| Compound | Case | Functional | Remark | Binding energy (positive if bound) relative to interstitial H 5.8 Å into the amorphous InGaZn₄O₇, Fermi level at the VBM of amorphous InGaZn₄O₇ [eV] | H binding energy relative to interstitial H 5.8 Å into a-InGaZn₄O₇, positive if bound, EF at the CBM of a-InGaZn₄O₇ [eV] |
|---|---|---|---|---|---|
| oxygen vacancy with incorporated hydrogen near the interface between amorphous HfO₂ and the amorphous InGaZn₄O₇ beneath it | 1.8 Å into the a-InGaZn₄O₇ from interface 1 | HSE | one site in one model; a lower structure may be missing; the passivant doesn't stay bonded at the defect; not checked against measurements | 0.34 | 0.34 |